DFT results

amorphous InGaZnO4, O atom (bonded to 2 In, 1 Ga and 1 Zn; 3.52 Å from the defect) at an O vacancy holding two H (charge +2; as one H on metal and a hydroxyl; the missing O was bonded to 2 Ga and 1 Zn; nearest metals Ga at 2.0 Å, Zn at 2.1 Å, Ga at 2.5 Å, Ga at 3.1 Å and In at 3.4 Å) by r²SCAN (remark: such values missed their lab check; a learned potential made the glass) => ¹⁷O quadrupole coupling constant (C_Q) 2.54 MHz, electric field gradient asymmetry parameter 0.45
amorphous SiO2 with 4.1 OH per nm², reaction O-H* + (O)2TaCl3* → (O)3TaCl2* + HCl (later ligand exchange; following O-H* + TaCl5 → O-TaCl4* + HCl and then O-H* + O-TaCl4* → (O)2TaCl3* + HCl; the grafted Ta is bonded to two O of the surface), 1.45 nm² cell by transition-state theory on HSE06-D3(BJ)//r2SCAN+rVV10 (remark: r2SCAN+rVV10 missed its lab check on barriers; may be largely strain; one patch of a glass that a learned potential made) => log10(k/s⁻¹) at 100 °C -2.5, log10(k/s⁻¹) at 200 °C 0.6, log10(k/s⁻¹) at 300 °C 2.6, log10(k/s⁻¹) at 400 °C 4.0
RuAl in Pm-3m, unsupported 0.75-nm-thick nanosheet with (100) faces, made, 5 atomic layers, both faces Al-terminated, with 5.6 Cl atoms/nm² adsorbed in an ordered layer on the top face, 300 K, current along [011] by PBEsol on rescaled r2SCAN geometries (remark: not checked against measurements) => ballistic Landauer conductance per width 6.01 G₀/nm, Sharvin conductance per unit cross section GSh/A 0.626 ×10¹⁵ S/m², ratio of ballistic conductance per cross-sectional area to that of the bulk 0.457, electrical conductivity normalized to the bulk value for the same constant relaxation time 0.440, ballistic conductance relative to the clean film along the same crystal direction 1.29
bare Cu(111), Br atom (in BBr2; bonded to B, and to Cu of the surface) of reacted BBr3 (split into BBr2 (on Cu) and Br (on Cu)), coverage 1.14 per nm² by r2SCAN ΔSCF on r2SCAN+rVV10 geometries (remark: its lab check passed, but had no case like this; other products may be lower) => Br 3d5/2 core-level binding energy relative to EF (calibrated against one experimental peak) 69.26 eV
H-covered Ge(110), reaction Si3H8(g) + H* → SiH3* + Si2H6(g) (exchange with a surface group; the two bonds swap partners) at a surface Ge atom, 1.36 nm² cell by transition-state theory on HSE06-D3(BJ)//r2SCAN+rVV10 (remark: not checked against measurements; a lower path may exist) => log10(rate/s⁻¹) per free site from the gas at 1 Torr, 300 °C -13.8, log10(rate/s⁻¹) per free site from the gas at 1 Torr, 400 °C -11.5, log10(rate/s⁻¹) per free site from the gas at 1 Torr, 500 °C -9.8, log10 of the rate constant in s⁻¹ from the adsorbed state at 300 °C -6.4, log10 of the rate constant in s⁻¹ from the adsorbed state at 400 °C -3.6, log10 of the rate constant in s⁻¹ from the adsorbed state at 500 °C -1.6
amorphous HfO2 surface with an OH density of 6.7 nm⁻², tetrakis(dimethylamido)hafnium adsorbed on a full inhibitor layer of butylphosphonic acid (bound by BuPO3H2 + OH* → PC4H10O3* + H2O; 3.3 per nm²), less one molecule per cell,, 1.19 nm² cell, gas at 10 Pa by transition-state theory on optB88-vdW//r2SCAN+rVV10 (remark: not checked against measurements; one patch of a glass that a learned potential made; with estimated vibrations) => log10 of the equilibrium fractional coverage by the intact molecule at 250 °C, ignoring reactions -2.8
the gas-phase dissociative ionization e⁻ + TiCl4(AsH3) → TiCl4⁺ + AsH3 + 2 e⁻ by B2GP-PLYP-D3(BJ)//ωB97X-D3(BJ) (remark: not checked against measurements) => thermodynamic threshold energy at 0 K 11.45 eV
clean W(110), reaction PC4H11O3* → PC4H10O2* + HO* at a full inhibitor layer of butylphosphonic acid (bound by BuPO3H2 → PC4H10O3* + ½ H2; 5.4 per nm²), 1.48 nm² cell by transition-state theory on rev-vdW-DF2//r2SCAN+rVV10 (remark: r2SCAN+rVV10 missed its lab check on layers' densities and losses; an unconfirmed saddle; other bonds change too; the initial surface has a lower form; with estimated vibrations) => forward Arrhenius activation energy at 250 °C 0.57 eV, log10 of the forward rate constant in s⁻¹ at 250 °C 8.2, log10(r_fwd / s⁻¹) per site at 250 °C, reverse reaction neglected 8.2